amorphous InZnO_x (In/Zn = 1/3), O atom (bonded to 4 Zn; 3.32 Å from the defect) at an O vacancy holding one H (charge +1; as H on metal; the missing O was bonded to 4 Zn; nearest metals Zn at 1.9 Å, Zn at 2.0 Å, Zn at 2.1 Å, Zn at 2.7 Å and Zn at 3.4 Å) by DFT-r2SCAN (remark: such values missed their lab check; a learned potential made the glass) => ¹⁷O QCC (C_Q) -2.31 MHz, quadrupolar asymmetry parameter η$_{Q}$ 0.63
hafnon (hafnium silicate), substitutional Ni on the Hf site, charge -2, spin 1, about C2v symmetry, nucleus: Ni with 6 O at 2.07 to 2.20 Å, part of the defect and with the most spin by PBEsol on HSE06 geometries => integrated spin magnetization in the atom's Voronoi volume 1.655 electrons
ferroelectric Pca2_1 HfO$_{2}$(001) film sandwiched between Ti-terminated TiN(111) electrodes under short-circuit conditions, single-domain slab with 10 cation planes, rock-salt-structured TiN strained to match it, abrupt contacts, P = 0 for cubic fluorite by HSE06 band edges on the r²SCAN+rVV10 line-up (remark: this method missed its lab check) => electron Schottky barrier height with polarization pointing away from the interface 1.61 eV, electron barrier height for polarization directed toward the interface 1.68 eV, p-type SBH (polarization away from the interface) 4.53 eV, φ$_{Bp}$ at the interface where P points from the film into the electrode 4.46 eV
Ge (germanium) (space group Fd$\bar{3}$m, no. 227), interstitial Ti at the full screw dislocation core, Burgers vector 1/2⟨110⟩, line along ⟨110⟩, core structure: glide set, reconstructed with a double period, one defect per 16.1 Å of line by HSE06 on r²SCAN geometries (remark: not checked against measurements; an electronic state is unsure) => equilibrium charge state q at the dislocation core for E$_{F}$ = E$_{VBM}$ + 48% of E$_{g}$ -1 e, lowest-formation-energy charge state in the bulk crystal, E$_{F}$ − E$_{V}$ = 48% of E$_{g}$ 1 e, core-site defect level (0/-1) above bulk E$_{v}$ 0.26 eV, +2/+1 charge-state transition energy in the bulk crystal, away from the dislocation, referenced to the bulk valence band edge 0.18 eV
gaseous Ge(OEt)2, name: diethoxogermanium by binary-encounter-Bethe (BEB) theory on G0W0 levels//ωB97X-D3(BJ) (remark: not checked against measurements) => σ$_{ion}$ (total, electron impact, 10 eV) 0.0329 Å², σ$_{ion}$ (total, electron impact, 12 eV) 0.637 Å², σ$_{ion}$ (total, electron impact, 15 eV) 2.42 Å², σ$_{ion}$ (total, electron impact, 20 eV) 6.49 Å², σ$_{ion}$ (total, electron impact, 30 eV) 12.5 Å², σ$_{ion}$ (total, electron impact, 50 eV) 17.6 Å²
HCOOH* dissociation to COOH* and H* on Rh(211) with 1.7 preadsorbed methylcyclopentadienyl groups per nm², simulation cell of 1.78 nm² in the surface plane by harmonic transition-state theory on rev-vdW-DF2 (remark: this method missed its lab check on clean surfaces' barriers; the layer has a lower arrangement that the search missed; no saddle, as the path falls straight to the products) => lg(k$_{fwd}$/s⁻¹) at 200 °C 12.5, lg(k$_{fwd}$/s⁻¹) at 300 °C 12.4, lg(k$_{fwd}$/s⁻¹) at 400 °C 12.4, log10 of the reverse rate constant in s⁻¹ at 300 °C, per site at unit coverages 5.5
bare, unpassivated ($\bar{1}$11) surface of the monoclinic polymorph of HfO$_{2}$, surface Hf atom (bonded to 6 O, and to F of the adsorbate; 1.6 Å below the adsorbate-free surface's top heavy atom; one of 3 alike) beside the adsorbed product of the step WF5* → WF4* + F* (earlier: WF6 dissociates at its bond to F), θ = 0.76 nm⁻² by r²SCAN+rVV10 (remark: the product may have lower forms) => minimum bond distance r$_{min}$(Hf–O) 2.02 angstrom, maximum bond distance r$_{max}$(Hf–O) 2.22 angstrom, Hf(surface)-F(adsorbate) bond distance 2.11 angstrom
an intermediate of the gas-phase ligand exchange AlF3 + In(CH3)3 → Al(CH3)F2 + In(CH3)2F, singlet, with both the old and the new bonds by PBE0-D3(BJ)//ωB97X-D3(BJ) (remark: not checked against measurements) => relative enthalpy at 298 K (vs. separated reactants) -132.7 kJ/mol
homogeneous gas-phase protolytic reaction between NiCl$_{2}$ and HBr producing NiBrCl and HCl by CCSD(T)//ωB97X-D3(BJ) (remark: the same calculation in ωB97M-V missed its lab check on activation energies; the saddle lies below the separated products; a large T1 diagnostic; its basis overbinds saddles with such heavy atoms, so the barrier is probably too low) => activation enthalpy at 298 K relative to the separated reactants on the triplet surface -16.7 kJ/mol
2×1-reconstructed Si(001) with unrebonded SB steps, otherwise H-terminated, reaction SiCl3* + H* → SiCl2* + HCl(g) (elimination from an adsorbed fragment; the group's Cl leaves with the other site's H) at two neighbouring atoms of a step's edge (Si-SiCl3 and Si-H), 4.73 nm² slab cell by rev-vdW-DF2//r²SCAN+rVV10 (remark: not checked against measurements) => energy change of reaction to the separated products at the most favorable site identified 2.15 eV
solid Mg(C11H25N2Si)2 (C11H25N2Si has SMILES CC(C)[N-][Si](C)(C)CN1CCCCC1), molecular crystal, SG P21/c, 4 f.u./primitive cell by r²SCAN+rVV10//rev-vdW-DF2 (remark: the same calculation in rev-vdW-DF2 missed its lab check on differences between like compounds) => electronic sublimation energy (no vibrational corrections) 148.8 kJ/mol, estimated sublimation enthalpy ΔH$_{sub}$ at 298 K (static ΔE$_{sub}$ − 2RT) 143.8 kJ/mol
the gas-phase dissociative electron attachment e⁻ + Mo(C2Me2)(CO)5 → Mo(CO)5⁻ + MeC≡CMe, C2Me2: 2-butyne by ωB97M-V//ωB97X-D3(BJ) (remark: not checked against measurements) => thermochemical onset at 0 K -0.68 eV
zinc-blende gallium arsenide, H–Se complex (H$_{\mathrm{i}}$–Se$_{\mathrm{As}}$), charge 0, C3v symmetry, local vibrational mode: the 2nd highest of 2, a bend or wag of H across its bond to Ga, 2-fold degenerate by HSE06 at r²SCAN's lattice => harmonic vibrational frequency (64-site supercell, single k-point) 729 cm⁻¹
the reaction HCOOH* → HCOO* + H* on Ru(10-15) precovered with 1.2 dmpd per nm², 1.69 nm² cell, dmpd: 2,4-dimethylpentadienyl by rev-vdW-DF2 (remark: this method missed its lab check on clean surfaces' barriers; the clean surface's cell may differ in width) => change in apparent activation energy relative to the clean surface, both measured from the gas phase -0.05 eV
solid Cr(C9H10S)(CO)3 (C9H10S has SMILES CC1SCc2ccccc21), crystal of discrete molecules, P21, 2 f.u. per primitive cell by r²SCAN-D4//rev-vdW-DF2 (remark: the same calculation in rev-vdW-DF2 missed its lab check on differences between like compounds) => electronic sublimation energy (no vibrational corrections) 114.3 kJ/mol, solid-to-gas enthalpy change at 298 K 108.7 kJ/mol, DFT-D4 dispersion term in the electronic sublimation energy 61.0 kJ/mol
Si on C's site near the interface of SiO2 on 4H-SiC(11-20), 0.5 Å into the 4H-SiC from interface 1, at a site bonded to 4 Si by HISS (remark: one site in one model; a metastable level in HSE06; includes a wider rearrangement of the stack; involves a charge that breaks a bond of the interface's own; the same calculation in HSE06 missed its lab check) => position of the +2/+1 charge transition level relative to the valence-band maximum of 4H-SiC 1.37 eV, position of the +1/0 charge transition level relative to the valence-band maximum of 4H-SiC 0.78 eV, position of the -1/-2 charge transition level relative to the valence-band maximum of 4H-SiC 3.30 eV
amorphous InZnO_x (In/Zn = 1/1), O atom (bonded to 4 In at 2.09 to 2.33 Å), quenched structure 7, no defects by LAK on r²SCAN geometries (remark: such values missed their lab check; a learned potential made the glass) => ¹⁷O QCC (C_Q) -1.51 MHz
α-alumina (space group R$\bar{3}$c, no. 167), H–Zn complex (H$_{\mathrm{i}}$–Zn$_{\mathrm{Al}}$), charge +2, spin 1, about C1 symmetry, nucleus: Al with 6 O at 1.83 to 2.02 Å, 2.0 Å from the atom with the most spin by r²SCAN on HSE06 geometries => aluminum-27 nuclear quadrupole coupling eQV_zz/h 5.35 MHz, integrated spin magnetization in the atom's Voronoi volume -0.011 electrons
Bi/Li-substituted BaTiO$_{3}$ in the perovskite structure (1 Ba-site Bi and 1 Ba-site Li per 8 f.u.), lowest-energy config. found, stress = 0, SG P4mm, pseudocubic a ≤ b ≤ c by r²SCAN+rVV10 (remark: not checked against measurements; includes local shifts around the defects) => average polar displacement of Ti along a 0.000 angstrom, mean polar off-centring of titanium along the b axis 0.000 angstrom, mean Ti polar displacement along the c axis 0.244 angstrom
baddeleyite (zirconia), substitutional Ir on the Zr site, charge +1, spin 1, about C1 symmetry, nucleus: Zr with 7 O at 2.02 to 2.37 Å, 3.43 Å from the atom with the most spin by DD-PBE0 on HSE06 geometries (remark: the ground state is unsure) => integrated spin magnetization in the atom's Voronoi volume 0.003 electrons
(V_N + O) near the interface of polar-oriented Al$_{0.25}$Ga$_{0.75}$N with overlying Si$_{3}$N$_{4}$, a-Si$_{3}$N$_{4}$/Al$_{0.25}$Ga$_{0.75}$N(000$\bar{1}$) N-face, interface 2, 1.4 Å into the a-Si$_{3}$N$_{4}$ by DFT-r2SCAN (remark: one site in one model; not checked against measurements) => final-minus-initial energy of the passivation reaction, exchanging atoms with molecular O$_{2}$, at E$_{F}$ = E$_{v}$ + E$_{g}$/2 of Al$_{0.25}$Ga$_{0.75}$N -5.00 eV, passivation reaction energy (negative if exothermic) from H2O, releasing H2 (Fermi level at mid-gap of Al0.25Ga0.75N) -2.51 eV
NbAl$_{3}$ (niobium trialuminide) (space group I4/mmm, no. 139), D0₂₂, uniaxial tension along [100], other stresses relaxed by DFT-r2SCAN (remark: not checked against measurements; approximate; only a few wavevectors were tested) => ideal strength (true stress, limited by phonon instability) 24.4 GPa, tensile ε$_{eng}$ at instability onset 14.5 %
H_i in a-In-Ga-O (In:Ga = 2:1), number of atoms: 180, sample index: 4 by r²SCAN + transition-state theory (remark: a learned potential made the glass; the activation energy is too high, to judge by measurements) => log10 of the frequency factor D$_{0}$ for diffusion in cm²/s, charge +1, 100–400 °C -2.4
W$_{2}$N (ditungsten nitride) (space group I4$_{1}$/amd, no. 141), freestanding 0.79-nm-thick (001)-oriented thin film, 12 atomic layers, W termination top and bottom, bulk-truncated d$_{12}$(W–N) = 0.14 Å by PBEsol + non-self-consistent spin-orbit coupling on rescaled r²SCAN geometries => g(E$_{F}$), electronic density of states per atom at the Fermi level 0.457 states/(eV atom)
amorphous GaZnO_x (Ga/Zn = 1/1), O atom (bonded to 2 Ga and 1 Zn at 1.85 to 2.07 Å), quenched structure 3, no defects by LAK on r²SCAN geometries (remark: such values missed their lab check; a learned potential made the glass) => ¹⁷O QCC (C_Q) 4.40 MHz
W(CO)$_{6}$ on a fluorinated rutile SnO$_{2}$(110) slab with 4.7 terminal and 4.7 bridging F per square nanometre, coverage 0.78 × 10¹⁴ cm⁻², molecular state by RPBE-D3//r²SCAN+rVV10 (remark: not checked against measurements; the gap nearly closes, so it's sensitive to the cell and method; depends on the slab's thickness) => adsorption energy E$_{ads}$ (negative = exothermic) -0.67 eV
the gas-phase ion-pair formation e⁻ + Co(MeCp)(C4H6) → Co(MeCp)⁻ + 1,3-C4H6⁺ + e⁻, ligand: butadiene by B2GP-PLYP-D3(BJ)//ωB97X-D3(BJ) (remark: not checked against measurements; the double hybrid and the other functionals disagree) => thermochemical onset at 0 K 11.54 eV
Ga$_{2}$O$_{3}$ in the amorphous state, O atom (bonded to 3 Ga; 2.88 Å from the defect) at an O vacancy holding two H (charge +2; as one H on metal and a hydroxyl; the missing O was bonded to 3 Ga; nearest metals Ga at 1.8 Å, Ga at 1.8 Å, Ga at 2.3 Å, Ga at 2.9 Å and Ga at 3.3 Å) by DFT-r2SCAN (remark: such values missed their lab check; a learned potential made the glass) => ¹⁷O QCC (C_Q) 6.19 MHz, quadrupolar asymmetry parameter η$_{Q}$ 0.46
wurtzite GaN (space group P63mc), Be on Ga's site next to Zn on Ga's site, charge -1, spin 1/2, about C1 symmetry by DFT-HSE06 => combined contribution of all beryllium atoms to the net spin magnetisation 0.00 electrons, combined contribution of all gallium atoms to the net spin magnetisation -0.01 electrons, combined contribution of all nitrogen atoms to the net spin magnetisation 0.97 electrons, combined contribution of all zinc atoms to the net spin magnetisation 0.04 electrons
F impurity at the Sigma 11 (113) symmetric tilt boundary about [1$\bar{1}$0] in fcc Al, Al substitutional site, 0.2 Å off the boundary plane, 1 solute/0.93 nm² by DFT-r2SCAN (remark: this method missed its lab check; the solute relaxes over 1 Å off that site) => segregation energy from its most stable form, off the lattice sites beside an empty Al site, in bulk Al (negative if bound) -0.54 eV
dissociation of adsorbed CHNH$_{2}$ into adsorbed CNH$_{2}$ and H on Mo/Si-terminated tetragonal MoSi$_{2}$(110) by harmonic transition-state theory on r²SCAN+rVV10//rev-vdW-DF2 (remark: the same calculation in rev-vdW-DF2 missed its lab check on barriers) => lg(k$_{fwd}$/s⁻¹) at 200 °C 9.6, lg(k$_{fwd}$/s⁻¹) at 300 °C 10.2, lg(k$_{fwd}$/s⁻¹) at 400 °C 10.7, log10 of the reverse rate constant in s⁻¹ at 300 °C, per site at unit coverages 5.9
GeS$_{2}$ in the amorphous state, reaction Ge-S + HCl → Ge-Cl + H-S of one molecule with one Ge-S bond, in the product state after cleavage of one typical Ge–S bond (length 2.21 Å, Ge–S–Ge angle 98°, Ge center bound to 4 S, departing S to 2 Ge) by r²SCAN+rVV10 (remark: a learned potential made the glass; other bonds change too) => Bader charge on the attacked Ge atom 1.45 e, Bader charge of the leaving sulfur -0.39 e, net Bader charge on the reacting molecule's Cl -0.52 e, q$_{Bader}$(transferred H) 0.06 e